First-principles data

SevenNet-l3i5 (machine-learned potential) predicts that tetragonal CaPtNiGa2 (I-4m2, No. 119) (remark: doubtful: it relaxed to a cell whose proportions differ from the given one's by over 8%) has a formation energy from the elements of -0.61 eV per atom.